| crystal | symmetry | system | functional | remark | highest phonon wavenumber at q = 0 (without LO–TO splitting) [cm⁻¹] |
|---|---|---|---|---|---|
| Bi12SnO20 | I23 | -3.6% uniaxial strain along [111] | PBEsol | without LO-TO splitting | 623 |
| Ge3S4Te2 | P3m1 | on the lattice of Sn3S4Te2 | r2SCAN+rVV10 | without LO-TO splitting | 319 |
| ScZrCoZn | P4mm | +1.5% shear strain between [001] and [100] | PET-OMat-S (machine-learned potential) | without LO-TO splitting | 235 |
| Co3PtN | Pm-3m | -2% biaxial strain in the (001) plane | HSE06 | without LO-TO splitting | 731 |
| Cd2Si2P3As | C2 | - | PBEsol | without LO-TO splitting | 474 |
| NiPtF6 | R-3 | - | r2SCAN | without LO-TO splitting | 587 |
| CrSi2-type tantalum digermanide | - | - | HSE06 | without LO-TO splitting | 256 |
| Cu2Al2S3Te | C2 | +2.25% biaxial strain in the (100) plane | PBEsol | without LO-TO splitting | 411 |
| YRu2Zn2C | P4/mmm | - | PBEsol | without LO-TO splitting | 534 |
| In2Ga4AlP7 | Imm2 | +1% uniaxial strain along [100] | r2SCAN | without LO-TO splitting | 448 |
| xenon difluoride (XeF2) | I4/mmm | at 6 GPa | vdW-DF3-opt1 | without LO-TO splitting | 491 |
| VPd2Au | P4/mmm | - | SevenNet-l3i5 (machine-learned potential) | without LO-TO splitting | 260 |